Computed values

Within HSE06, oxygen vacancy in amorphous In–Sn–Zn–O (In:Sn:Zn = 3:1:2) (n = 22 electron-trap sites, EF = E_CBM) (remark: a learned potential made the glass; not checked against measurements) is found to have a percentage of sites whose stable charge state is +2 of 95 % and a percentage of sites whose stable charge state is 0 of 5 %.